{"compound": "MgLaPd2", "space_group": "R-3m", "method": "SevenNet-0 (machine-learned potential)", "remark": "without LO-TO splitting", "highest phonon wavenumber at q = 0 (without LO–TO splitting) [cm^-1]": 257}
{"compound": "Fe₆SnSi", "space_group": "P4/mmm, no. 123", "system": "Cu_Fe center (8-fold site), 1/24 substitution", "method": "SevenNet-0 (machine-learned potential)", "remark": "doubtful: it relaxed to a cell whose proportions differ from the given one's by over 8%", "substitution energy [eV]": 0.80}